Computed values

Within r²SCAN+U, La4FeGa3O12 in P-1 is found to have a net magnetic moment μ of 0.00 μB/atom.
ZrTi2Sn in Cmcm was studied in r2SCAN meta-GGA, where its net magnetic moment μ equals 0.00 μB/atom.
Within r2SCAN meta-GGA, ScNiIrAl in F-43m is found to have a net magnetic moment μ of 0.06 μB/atom.
Li2Mn3SnO8 in Cmc21 was studied in r²SCAN+U, where its net magnetic moment μ equals 0.21 μB/atom.
Within r2SCAN meta-GGA, Sr3LaCd4 in P4/mmm is found to have a net magnetic moment μ of 0.04 μB/atom.
Within r²SCAN+rVV10, RbPuTeCl2 in Cmcm is found to have a net magnetic moment μ of 1.00 μB/atom.
Within r2SCAN meta-GGA, RbMnIO6 in P312 is found to have a net magnetic moment μ of 0.00 μB/atom.
SrCuF4 in I4/mcm was studied in r2SCAN meta-GGA, where its net magnetic moment μ equals 0.00 μB/atom.
Ni3Pd3Pt in R-3 was studied in r2SCAN meta-GGA, where its net magnetic moment μ equals 0.57 μB/atom.
Sr6MnIn(BO3)6 in P-1 was studied in r²SCAN+U, where its net magnetic moment μ equals 0.12 μB/atom.
Within r²SCAN+U, KAg2CeI6 in R-3 is found to have a net magnetic moment μ of 0.10 μB/atom.
Within r²SCAN+rVV10, Cs3Y2ZrTe6 in C2/m is found to have a net magnetic moment μ of 0.00 μB/atom.
La3O4Te in P4/mmm was studied in r2SCAN meta-GGA, where its net magnetic moment μ equals 0.00 μB/atom.
La3MoO6 in R-3 was studied in r²SCAN+U, where its net magnetic moment μ equals 0.00 μB/atom.
TiNbAuZn in Pmmm was studied in r2SCAN meta-GGA, where its net magnetic moment μ equals 0.00 μB/atom.
Within r2SCAN meta-GGA, Cr2AlB2 in Cmmm is found to have a net magnetic moment μ of 0.00 μB/atom.
Within r2SCAN meta-GGA, Li4CrVTe2O12 in P1 is found to have a net magnetic moment μ of 0.15 μB/atom.
Within r²SCAN+U, K2MnSi4O10 in P-1 is found to have a net magnetic moment μ of 0.29 μB/atom.
MnIn12 in Im-3 was studied in r2SCAN meta-GGA, where its net magnetic moment μ equals 0.00 μB/atom.
Within r²SCAN+U, YNiNpO6 in P-31c is found to have a net magnetic moment μ of 0.00 μB/atom.
Within r2SCAN meta-GGA, EuSnSbO6 in P312 is found to have a net magnetic moment μ of 0.67 μB/atom.
MnHf4S8 in R-3m was studied in r2SCAN meta-GGA, where its net magnetic moment μ equals 0.00 μB/atom.
Within r²SCAN+U, K3UBr6 in P21/c is found to have a net magnetic moment μ of 0.30 μB/atom.
Within r2SCAN meta-GGA, GdThPd2 in Amm2 is found to have a net magnetic moment μ of 1.88 μB/atom.
TiFePt6 in P4/mmm was studied in r2SCAN meta-GGA, where its net magnetic moment μ equals 0.00 μB/atom.
Within r²SCAN+rVV10, K3Ce2VSe6 in C2/m is found to have a net magnetic moment μ of 0.00 μB/atom.
Within r2SCAN meta-GGA, ScZrPd in P4mm is found to have a net magnetic moment μ of 0.13 μB/atom.
Within r2SCAN meta-GGA, NpPO4 in P21/c is found to have a net magnetic moment μ of 0.00 μB/atom.
Within r2SCAN meta-GGA, NbV3Ga2 in C2/m is found to have a net magnetic moment μ of 0.00 μB/atom.
Ti3CuZn12 in P4/mmm was studied in r2SCAN meta-GGA, where its net magnetic moment μ equals 0.00 μB/atom.
Within r²SCAN+U, Mg2CrF6 in P42/mnm is found to have a net magnetic moment μ of 0.44 μB/atom.
Within r2SCAN meta-GGA, Ti6In2CO in Fm-3m is found to have a net magnetic moment μ of 0.00 μB/atom.